1. BaAg2SnS4(001) surface in I222, top layer Ag, then 2 S: DFT-r2SCAN tensile surface stress averaged over directions 0.8 N/m
2. FePd7 in I4/mmm, (101) surface, ending in Pd over Fe: DFT-r2SCAN work function 4.58 eV
3. CeNiAs(0001) surface in P-6m2, top layer half a plane of Ce, then NiAs: DFT-r2SCAN surface energy 1.42 J/m2
4. Sr2CoAuN(001) surface in P4/mmm, top layer half a plane of CoAu, then Sr2N: DFT-r2SCAN outer atoms move out from slab middle (Co) -0.07 Å, outer atoms move out from slab middle (Au) 0.09 Å
5. Pt3B(001) surface in Imm2, top layer 3 Pt, then B: DFT-r2SCAN work function 5.65 eV
6. ordered zinc-blende In0.5Ga0.5As in P-4m2, Ca_{i} migration, q=+2: DFT-HSE06 migration barrier (within the (0 0 1) plane) 1.26 eV
7. Hf2Pd2InSb(001) surface in I-42d, top layer 2 Pd, then Hf2InSb and, on the other side, top layer Hf2InSb, then 2 Pd: DFT-r2SCAN mean surface energy 1.79 J/m², mean tensile surface stress averaged over directions 1.9 N/m
8. ZnInGaO4 (IGZO) in R3m, Zn-site Re: r2SCAN with HSE06 band edges (remark: further charges may be stable) unpaired electrons (charge +5) 0.00, unpaired electrons (charge +4) 1, unpaired electrons (charge +3) 2, unpaired electrons (charge +2) 1
9. AgC2N3 (silver(I) dicyanamide) in Pnma, (010) face, top layer AgC2N3, then AgC2N3, from the bulk band edges: r2SCAN+rVV10 electron affinity 2.58 eV
10. YB2C2(001) surface in P4/mbm, top layer Y, then B2C2 and, on the other side, top layer B2C2, then Y: DFT-r2SCAN mean surface energy 1.81 J/m², mean tensile surface stress averaged over directions 1.6 N/m
11. BaSr2AlO4F in I4/mcm, Ba monovacancy: r2SCAN with HSE06 band edges transition level above valence band (-1/-2) 1.41 eV, transition level below conduction band (-1/-2) 4.71 eV
12. BaMgIn11(021) surface in C2/m, top layer half a plane of In, then In and MgIn3: DFT-r2SCAN work function 3.95 eV
13. thortveitite (scandium pyrosilicate), Si monovacancy: DFT-HSE06 (remark: further charges may be stable) transition level above valence band (+2/+1) 1.64 eV, transition level below conduction band (+2/+1) 4.75 eV, transition level above valence band (+1/0) 2.20 eV, transition level below conduction band (+1/0) 4.18 eV, transition level above valence band (0/-2) 3.23 eV, transition level below conduction band (0/-2) 3.16 eV
14. ZnAl2O4 spinel in Fd-3m: r2SCAN with HSE06 band edges p type limit above valence band 1.84 eV, n type limit below conduction band 0.64 eV
15. Na4P4O8N4H4·2H2O(11-1) surface in C2/c, top layer H (out of PONH3), then OH (out of NaO2NH2), H (out of NaO2H), O, NaO2 (out of NaO2H), NaONH (out of NaO2NH2), PH, Na, PONH2 (out of PONH3) and NaPO, from the bulk band edges: DFT-HSE06 ionization energy 6.78 eV
16. ThNI (thorium nitride iodide) in P4/nmm, (001) face, top layer I, then Th, from the bulk band edges: DFT-HSE06 electron affinity 2.80 eV